{"formula": "Hf2N2Se", "sg": "Immm", "xc": "WC", "computed bandgap energy [eV]": 1.81}
{"formula": "β-cristobalite SiO2", "sg": "I-42d", "case": "+4.5% biaxial strain in the (100) plane", "xc": "r2SCAN", "computed bandgap energy [eV]": 5.99, "lab value": "unstrained SiO2 (phase not stated): band gap 8.8 eV (approximate value)"}